Computed values

The (11-22) surface of hexagonal Dy5Tl3 [P6_3/mcm] was studied in r2SCAN, where its E_vac − E_F equals 3.35 eV.

Within r2SCAN, the (011) surface of orthorhombic SrPdCu [Imma] is found to have an E_vac − E_F of 2.67 eV.

Within r2SCAN+rVV10, the (001) surface of tetragonal Ag4SnSe5 [I4/m] is found to have an E_vac − E_F of 4.99 eV.

Within r2SCAN, the (111) surface of tetragonal YZrPd6 [P4/mmm] is found to have an E_vac − E_F of 4.07 eV.